crystal  symmetry  theory  ΔH<sub>f</sub> [eV atom⁻¹]  observed
BiLa<sub>4</sub>SbS<sub>2</sub>  P2/m  r2SCAN+rVV10  -1.89  -
ZrRuSn intermetallic  P-62m  DFT-r2SCAN  -0.59  -
ScCuGa  P-62m  DFT-r2SCAN  -0.53  -
lithium calcium tin sulfide (Li<sub>2</sub>CaSnS<sub>4</sub>)  I-42m  DFT-r2SCAN  -1.36  -
LaZrAl4  F-43m  DFT-r2SCAN  -0.46  -
B<sub>2</sub>O<sub>3</sub> (diboron trioxide)  R-3c  r2SCAN+rVV10  -2.53  B2O3 (phase not stated): formation enthalpy = -1263.6 kJ/mol (298 K)
SrPd<sub>2</sub>Bi<sub>2</sub> intermetallic  P4/nmm  r2SCAN+rVV10  -0.63  -
CrP4  C2/c  DFT-r2SCAN  -0.32  -
vanadium molybdenum silicide (VMo<sub>4</sub>Si<sub>3</sub>)  I4/mcm  DFT-r2SCAN  -0.48  -
Ca4MgZnGa2  R-3m  DFT-r2SCAN  -0.34  -
calcium europium bismuth oxide (Ca<sub>3</sub>EuBi<sub>2</sub>O)  I4mm  r2SCAN+rVV10  -1.76  -
TiRh<sub>5</sub>Zn<sub>4</sub> intermetallic  P4/mmm  DFT-r2SCAN  -0.60  -
C<sub>22</sub>H<sub>38</sub>O<sub>6</sub>  P1  r2SCAN+rVV10  -0.26  -
Rb4U3PuO12  I4/mmm  r2SCAN+U  -3.08  -
Ca2AgZn3Al4  P-4m2  DFT-r2SCAN  -0.28  -
SrIrIn4  Cmcm  DFT-r2SCAN  -0.46  -